DFT results

Task: estimate the DD-RSH-CAM result for Ge_Hf in ordered Hf0.5Zr0.5O2 [P-1] (atomically ordered alloy) (remark: the carriers may be the host's own; a charge may not be stable).
Answer: E(0/+2) - E_VBM 1.68 eV and E_CBM - E(0/+2) 4.84 eV

Task: estimate the DD-r²SCAN result for the Mg_Si–Sn_Si complex in alpha-quartz silica [P3_221] (N↑ − N↓ equivalent to 2 μB at q = +2 and 1 μB at q = +1, higher-lying local minimum at q = +1) (remark: it has rearranged away from the named sites; the same atoms are lower as another defect).
Answer: E(+1/+2) - E_VBM 2.17 eV and E_CBM - E(+1/+2) 8.41 eV

Q: What does DD-RSH-CAM give for Mo_i in hafnon (hafnium silicate) (remark: a lower state may be missing; less sure for a partly filled d or f shell; this method missed its lab check)?
A: The E(+3/+5) - E_VBM is 2.87 eV, the E_CBM - E(+3/+5) is 6.00 eV, the E(+2/+3) - E_VBM is 4.19 eV, the E_CBM - E(+2/+3) is 4.68 eV, the E(+1/+2) - E_VBM is 5.38 eV and the E_CBM - E(+1/+2) is 3.48 eV.

Task: estimate the HSE06 result for Sb_Te defect in a free-standing 2H-MoTe2 monolayer (remark: such values missed their lab check).
Answer: E(0/+1) - E_VBM -0.07 eV, donor ionization energy (0/+1) 1.64 eV, (+1/0) transition level referenced to vacuum -5.29 eV, acceptor ionization energy (−1/0) 0.53 eV, E_CBM - E(−1/0) 1.04 eV and (0/-1) transition level referenced to vacuum -4.68 eV